When MoAu5 (space group Cmmm, no. 65) is calculated with MACE-MPA-0 (machine-learned potential) (remark: not the ground state), the formation energy is 0.24 eV per atom.
When La3Si2N3O4 (space group I-4m2, no. 119) is calculated with LDA (remark: doubtful: it includes the strain energy of another functional's geometry), the formation energy is -2.63 eV per atom.